the gas-phase reaction Ti(N(CH3)2)4 → Ti(CH3NCH2)(N(CH3)2)2 + HN(CH3)2 was studied in transition-state theory on PBE0-D3(BJ) with Lindemann falloff (remark: the same calculation in ωB97M-V missed its lab check on main-group rates; the saddle lies below the separated products), where its log10 of the rate constant in s⁻¹ (300 °C, in 100 Pa of N2) equals 0.4. Within PBEsol on r2SCAN+rVV10 geometries, a free-standing (011) film of 8 cation layers cut from polar orthorhombic (Pca21) HfO2 (polar axis c, 1×2 cell, with 3 × (F⁻ added on the positive face and O replaced by F on the negative face) per 74 Å² cell) (remark: not checked against measurements) is found to have an energy of the crystal that it was cut from relative to the bulk monoclinic (P21/c) phase of 60.0 meV per cation. Within B2GP-PLYP-D3(BJ)//ωB97X-D3(BJ), gas-phase SiClBrI fragmenting into SiClI and atomic bromine (remark: not checked against measurements) is found to have a bond dissociation energy at 0 K of 2.25 eV. An H atom (neighbours Zn at 1.60 Å (which has 3 O), Zn at 1.73 Å (4 O); nearest O at 2.62 and 2.72 Å) at interstitial H (charge -1; as H on metal; nearest metals Zn at 1.6 Å, Zn at 1.7 Å, Zn at 2.9 Å, Ga at 3.2 Å and In at 3.5 Å) in amorphous In-Ga-Zn oxide (In:Ga:Zn = 1:1:4) was studied in HSE06 on r2SCAN geometries (remark: such values missed their lab check, which had only other elements; a learned potential made the glass; usually not the lowest form at this charge; includes a lasting rearrangement of the glass), where its quadrupole coupling C_Q of ²H equals 0.062 MHz and its field-gradient asymmetry η equals 0.56. Within PBEsol with a finer k-mesh on r2SCAN+rVV10 geometries, an MFM capacitor at V = 0 (film: Pca21 Hf₀.₅Zr₀.₅O₂ (001), both electrodes: W (110)) (8 cation planes thick, ordered alloy, bcc W strained to fit the film, abrupt single-domain model, polarization counted from cubic fluorite, with 1/2 F added for each outermost cation at its top interface, polarized away from the top interface) (remark: the same calculation in HSE06 missed its lab check) is found to have an electron barrier (interface that the polarization points away from) of 1.22 eV, an electron barrier (interface that the polarization points toward) of 1.63 eV, a hole barrier (interface that the polarization points away from) of 2.83 eV and a hole barrier (interface that the polarization points toward) of 2.42 eV. gaseous Rh(chd)⁺ (singlet, cation of: (1,3-cyclohexadiene)rhodium) was studied in ωB97X-D3(BJ), where its shortest Rh-C distance (center to ligand) equals 2.076 Å and its longest Rh-C distance (center to ligand) equals 2.083 Å. The reaction Si-Si + H2O → Si-OH + H-Si of one molecule with one Si-Si bond in amorphous hydrogenated silicon carbide (a-SiC:H) containing 42 at.% hydrogen (Si₄₀C₄₄H₆₀ model) (at one 2.4 Å bond picked as typical, with the attacked Si bonded to 1 H, 1 C and 2 Si, and the leaving Si to 3 C and 1 Si at angles of 89°, 111° and 119° to the bond) was studied in PBE0-D3(BJ) on r2SCAN+rVV10 geometries (remark: not checked against measurements; the glass is a bond-switching model), where its energy of the molecule beside the bond before it reacts (relative to the free gas and the empty glass) equals -0.45 eV. Si₃Ti₅ (P6₃/mcm, hexagonal) was studied in PBEsol on r2SCAN geometries, where its formation energy equals -0.84 eV/atom. In the lab, it shows a formation enthalpy of -0.7508 eV/atom (hexagonal, 298 K). YIrSi (Pnma) (r2SCAN structure, axes b < a < c) was studied in HSE06 + Boltzmann transport with a constant mean free path (remark: not checked against measurements), where its transverse orbital magnetoresistance Δρ/ρ (averaged over three axes, with field times mean free path at 100 T nm) equals 0.62 %, its transverse orbital magnetoresistance Δρ/ρ (averaged over three axes, with field times mean free path at 1000 T nm) equals 34 %, its longitudinal orbital magnetoresistance Δρ/ρ (averaged over three axes, with field times mean free path at 100 T nm) equals 0.24 % and its longitudinal orbital magnetoresistance Δρ/ρ (averaged over three axes, with field times mean free path at 1000 T nm) equals 8.5 %. Within LAK on r2SCAN geometries, a Ga atom (neighbours O at 1.80, 1.90 and 1.91 Å; H at 1.92 Å; nearest metal Ga at 2.77 Å; 1.62 Å from the defect) with the most spin in its sphere at an O vacancy holding one H (charge 0; as H on metal; the missing O was bonded to 4 Ga; nearest metals Ga at 1.6 Å, Ga at 2.0 Å, Ga at 2.2 Å, Ga at 2.2 Å and Ga at 3.3 Å) in Ga₂O₃ with an amorphous structure (remark: a learned potential made the glass; it may ionize in a larger cell; this form is never the stable one in HSE06) is found to have a net s spin on the atom (in its PAW sphere) of 0.103 electrons, a net p spin on the atom (in its PAW sphere) of 0.089 electrons and a net d spin on the atom (in its PAW sphere) of 0.006 electrons. Within ωB97X-D3(BJ), the transition state of the gas-phase oxidative addition Ir(acac) + CH3OH → IrH(CH3O)(acac) (singlet path; acac: acetylacetonate) is found to have a magnitude of the imaginary frequency of 1195 cm-1 and a total Hirshfeld charge on the first reactant's atoms of 0.10 e. Within HSE06, interstitial H near the interface of nitrided SiO2 on 4H-SiC(11-20) (3.8 Å into the amorphous SiO2 from interface 2, bonded to 1 N at charge +1, bonded to 1 Si at charge -1) (remark: one site in one model; one charge is only metastable; its depth differs with its charge; this method missed its lab check) is found to have a transition level above valence band of 4H-SiC (+1/0) of 4.01 eV, a transition level below conduction band of 4H-SiC (+1/0) of -0.87 eV, a transition level above valence band of amorphous SiO2 (+1/0) of 6.59 eV and a transition level below conduction band of amorphous SiO2 (+1/0) of 0.89 eV. Within HSE06, an O vacancy near the interface of orthorhombic Hf0.5Zr0.5O2(100) on amorphous SiO2 (3.0 Å into the orthorhombic Hf0.5Zr0.5O2 from interface 2, at a site bonded to 2 Hf + 1 Zr) (remark: one site in one model; shallow levels aren't counted) is found to have a stable charge with the Fermi level at the VBM of orthorhombic Hf0.5Zr0.5O2 of 2 e and a stable charge with the Fermi level at the CBM of orthorhombic Hf0.5Zr0.5O2 of 0.00 e. the gas-phase dissociative ionization e⁻ + ZnEt2(OH2) → ZnEt2⁺ + H2O + 2 e⁻ was studied in PBE0-D3(BJ)//ωB97X-D3(BJ) (remark: not checked against measurements), where its thermochemical threshold energy at 0 K equals 8.10 eV. the bcc molybdenum (110) junction containing 35.6 oxygen atoms per square nanometre at the interface (listed from the bottom up, close-packed rows parallel) was studied in r²SCAN (remark: an idealized interface; a lower structure may exist), where its net Bader charge per area of the O equals -39.0 e/nm². Within r²SCAN, Ge₂Lu (Cmcm, orthorhombic) (remark: not checked against measurements) is found to have a share of the projected density of states at the Fermi level (Lu s orbitals) of 1 %, a share of the projected density of states at the Fermi level (Lu p orbitals) of 1 %, a share of the projected density of states at the Fermi level (Lu d orbitals) of 41 %, a share of the projected density of states at the Fermi level (Ge s orbitals) of 5 %, a share of the projected density of states at the Fermi level (Ge p orbitals) of 52 % and a share of the projected density of states at the Fermi level (Ge d orbitals) of 1 %. the reaction MoO(NH3)Cl* → MoO(NH3)* + Cl* on Mo/N-terminated β-Mo2N(001) was studied in harmonic transition-state theory on rev-vdW-DF2 (remark: this method missed its lab check on barriers), where its log10 of the forward rate constant in s⁻¹ (200 °C) equals 5.8, its log10 of the forward rate constant in s⁻¹ (300 °C) equals 7.1, its log10 of the forward rate constant in s⁻¹ (400 °C) equals 8.0 and its log10 of the backward rate constant in s⁻¹ (300 °C, per site at unit coverages) equals 11.4. the decomposition of surface-bound CH₂NH to surface-bound CHNH and hydrogen adatom on Pt(111) was studied in harmonic transition-state theory on r2SCAN+rVV10//rev-vdW-DF2 (remark: the same calculation in rev-vdW-DF2 missed its lab check on barriers), where its log10 of the forward rate constant in s⁻¹ (200 °C) equals 7.1, its log10 of the forward rate constant in s⁻¹ (300 °C) equals 8.3, its log10 of the forward rate constant in s⁻¹ (400 °C) equals 9.1, its log10 of the backward rate constant in s⁻¹ (300 °C, per site at unit coverages) equals 4.1 and its log10 of the reaction probability per collision from the gas (300 °C) equals 0.0. SiF₃–CH₃ + F⁻(aq) (Si–C cleavage, low-k OSG cluster model) (2 further explicit waters, etchant at 1 mol/L, associative path) was studied in r2SCAN-D4/SMD//B3LYP-D4 (remark: this method missed its lab check; no saddle was found, so a constrained structure stands in for it; in ωB97M-V/SMD it lies below a neighboring minimum, so is no barrier from that side), where its Gibbs energy of the first transition state relative to the separated reactants (Si-F forms, 25 °C) equals 27.8 kJ/mol. Within B2GP-PLYP-D3(BJ)//ωB97X-D3(BJ), the gas-phase dissociative electron attachment e⁻ + P(vinyl) → P + C2H3⁻ (remark: not checked against measurements) is found to have a thermochemical threshold energy at 0 K of 2.95 eV. An O atom (bonded to 2 Ga and 1 Zn at 1.83 to 2.07 Å) in amorphous Ga-Zn-O with Ga:Zn = 2:1 (defect-free, quenched sample 1) was studied in r²SCAN (remark: such values missed their lab check; a learned potential made the glass), where its quadrupole coupling C_Q of ¹⁷O equals 4.28 MHz and its field-gradient asymmetry η equals 0.85. α-PbO2-type TiO2 with 2 Ca for Ti and 2 O vacancies in 8 formula units (lowest arrangement found, stress-free, space group P1) was studied in r2SCAN+rVV10 (remark: not checked against measurements; the α-PbO2-type cell is probably only metastable; the α-PbO2-type cell is partly reconstructed; the α-PbO2-type cell's phonons weren't tested), where its shortest lattice constant equals 4.847 Å, its middle lattice constant equals 5.228 Å, its longest lattice constant equals 5.254 Å, its volume per formula unit equals 32.55 Å³ and its largest displacement from an ideal site equals 1.30 Å. Within r²SCAN, P at the Ir/β-Si₃N₄ coincidence phase boundary, (111) plane of Ir against (0001) plane of β-Si₃N₄ (one solute atom per 1.60 nm², matched at 25:3 surface cells, rotated by 30°, Si3N4 strained by 3.2% and 3.2%) (remark: not checked against measurements; an idealized interface, with no sites tried inside the Si3N4) is found to have a free-surface segregation energy from a substitutional site in bulk Ir (negative if bound) (solute on the Ir fracture surface) of -3.62 eV. Within LAK on r2SCAN geometries, an O atom (bonded to 1 Ga and 3 Zn; 2.84 Å from the defect) at interstitial H (charge -1; as H on metal; nearest metals Ga at 1.6 Å, Zn at 1.8 Å, Zn at 2.9 Å, Zn at 3.2 Å and Zn at 3.3 Å) in InGaZnO₄ with an amorphous structure (remark: such values missed their lab check; a learned potential made the glass; the structure isn't a minimum in HSE06; usually not the lowest form at this charge) is found to have a quadrupole coupling C_Q of ¹⁷O of -3.14 MHz.